Calculated properties

| compound | symmetry | system | theory | remark | result |
|---|---|---|---|---|---|
| cubic argentous oxide | - | (1 1 1) slab, 5.4 Å film | r2SCAN | - | electron affinity 4.6 eV |
| TiGePTe<sub>2</sub> | R3m | 2D sheet, 3 layers | LDA | - | calculated band gap 0.0 eV |
| SnGeSi<sub>3</sub> | R3m | neutral Va<sub>Ge</sub> (site 1 of 2), 30-atom cell | PBEsol | - | mean outward shift of the defect site's first shell of neighbours -0.535 Å; largest shift of a host atom 1.458 Å |
| Na6ZnSe2S2 | Cmc21 | - | PET-OMat-S (machine-learned potential) | - | volume 23 Å³ per atom |
| Al<sub>2</sub>B<sub>2</sub>P<sub>3</sub>N | Pm | - | PBE+D3(BJ) | doubtful: it includes the strain energy of another functional's geometry | energy of mixing from AlBN2 and AlBP2 in the Pmc21 structure 139.3 meV/atom |
| Al<sub>3</sub>As<sub>2</sub>Sb | Imm2 | (1 0 0) slab, 4.1 Å film | PBE | - | ionization potential 5.3 eV |
| Cd<sub>2</sub>SeTe | R3m | under -2.4% of biaxial strain in the (0001) plane ({111} on the underlying cubic axes) | LDA | - | calculated gap between filled and empty levels 0.000 eV |
| C | Fd-3m | (111) surface, 16.5 Å film, hydrogen-capped | PBE+D3(BJ) | - | ionization potential 3.4 eV |
| SnGeSc2In2Se8 | C222 | - | PBEsol | - | mean distance from Sn to its 6 nearest neighbours 2.825 Å |
| scandium aluminum gallium oxide ScAl<sub>2</sub>GaO<sub>6</sub> | R3 | - | SevenNet-0+D3(BJ) (machine-learned potential) | - | formation energy -2.9 eV per atom |
| Bi2Sb2Se3Te3 | - | sheet | PBEsol | - | lattice constant a 4.172 Å; lattice constant b 7.222 Å; mean distance to the nearest neighbour 2.897 Å; height between the outermost atoms 7.382 Å; mean distance from Sb to its 6 nearest neighbours 2.968 Å |
| In3GaN4 | Cm | (010) surface, 7.0 Å film | r2SCAN | doubtful: it includes the strain energy of another functional's geometry | surface energy 1.4 J/m² |